HSE06@PBE run on ordered InTe₀.₅Se₀.₅ [Cm], two-dimensional crystal, 2-layer (remark: doubtful) finished: electron affinity (EA) = 4.09 eV
DFT-PBE run on rock-salt silver chloride [Fm3̄m], (001) facet, 16.9-Å-thick slab finished: electron affinity (EA) = 4.52 eV [experiment: AgCl (Fm-3m): electron affinity 3 eV]
DFT (LDA) run on ordered Sc₀.₅In₀.₅N [C2/m], (100) facet, 6.8-Å-thick slab finished: electron affinity (EA) = 2.94 eV
DFT (LDA) run on bismuth antimonide [R3m], (112̄0) facet, 11.0-Å-thick slab finished: electron affinity (EA) = 4.53 eV
HSE06@PBE run on cesium hexafluoroarsenate [R3̄], (112̄0) facet, 7.4-Å-thick slab finished: electron affinity (EA) = 2.76 eV
HSE06@PBE run on ordered Mg₀.₇₅Zn₀.₂₅O, slab model of the (100) surface, thickness of about 8 Å, with substitution of the outermost Mg by Sn finished: electron affinity (EA) = 2.88 eV
DFT-r2SCAN run on Li₂AgP [P6₃/mmc], (0001) facet, 11.5-Å-thick slab finished: electron affinity (EA) = 2.04 eV
DFT-r2SCAN run on MoSeTe [R3m], sheet, 2 layers (remark: doubtful) finished: electron affinity (EA) = 4.94 eV
DFT-PBE run on ordered CaSe₀.₅Te₀.₅ [R3̄m], (112̄0) facet, 4.4-Å-thick slab finished: electron affinity (EA) = 2.50 eV
DFT-PBEsol run on delafossite AuAlO₂ [R3̄m], (112̄0) facet, 8.7-Å-thick slab finished: electron affinity (EA) = 3.96 eV
DFT (LDA) run on rutile germanium dioxide [P4₂/mnm], (110) facet, 12.5-Å-thick slab finished: electron affinity (EA) = 6.85 eV
DFT-r2SCAN run on Ga3AlAs2P2 [Cm], (010) surface, 7.9 Å film finished: electron affinity (EA) = 4.06 eV
DFT-PBE run on chalcopyrite copper indium sulfide, (110) facet, 7.9-Å-thick slab finished: electron affinity (EA) = 4.42 eV [experiment: CuInS2 (chalcopyrite, I-42d): electron affinity 4.04 eV]
LAK run on molybdenum disulfide, two-dimensional crystal finished: electron affinity (EA) = 4.41 eV
DFT-HSE06 run on PbSnSe2 [P4/nmm], (100) surface, 4.3 Å film finished: electron affinity (EA) = 3.26 eV
DFT-PBE run on theta-alumina, (100) facet, 11.6-Å-thick slab finished: electron affinity (EA) = 2.62 eV [experiment: Al2O3 (amorphous): electron affinity 3 eV]